DFT results

Task: estimate the SevenNet-0 (machine-learned potential) result for the (100) surface of GeTiO4 [Cmmm] (6.5 Å film).
Answer: surface energy per unit area 0.32 J/m2